Simulation summary

BEEF-vdW predicts that a neutral In vacancy (next to 4 Au, 3 Sb and 3 Sn) in Au4In3SnSb4 (Cm) (36-atom cell, from the pure elements) (remark: doubtful: it includes the strain energy of another functional's geometry) has a formation energy E_f of -0.24 eV.
PBEsol+DMFT gives a neutral S-on-Ni antisite (site 2 of 2) in Cs2Ni3S4 (Fmmm) (36-atom cell) a largest persistent d-electron local moment in the paramagnet of 0.035 μ_B and a largest equal-time local magnetic moment of any d shell of 0.958 μ_B.
r²SCAN+D3(BJ)-ATM gives the Rb2PdF6 (111) surface (Fm-3m) (film thickness 9.9 Å) a calculated smallest direct gap of 2.856 eV.
r2SCAN predicts that the V4AlC2P (11-20) surface (P-6m2) (film thickness 5.9 Å) has a work function φ of 4.16 eV.
HSE06 predicts that the KNaNbOF5 (100) surface (P4/nmm) (film thickness 8.9 Å) has a conduction band minimum below the vacuum level of 3.33 eV.
r2SCAN gives the Y2Cu2Ga (100) surface (C2/c) (film thickness 9.1 Å) a density of states within about 0.2 eV of the Fermi energy of 0.800 states/eV per atom.
HSE03 gives PuBr3-type neodymium(III) bromide a maximum local spin moment of 2.846 μ_B.
HSE06 predicts that the (11-20) surface of V4ZnC2S (P-6m2) (7.5 Å film) has a calculated energy gap of 0.00 eV.
PBEsol gives the ZnVO3 (100) surface (Pnma) (film thickness 5.1 Å) a conduction band minimum below the vacuum level of 3.99 eV.
Stillinger-Weber (force field) predicts that CdZn2SeTe2 (I-4m2) has a bulk modulus K of 56 GPa.
PBEsol gives Co3CuAu5In6 (Cm) (close pair) a minimum distance between the two copper atoms of 2.605 Å.
GAM gives Al-site Pt in aluminum diboride (P6/mmm) (1 in every 24 substituted) a density of states within about 0.4 eV of the Fermi energy of 0.131 states/eV per atom.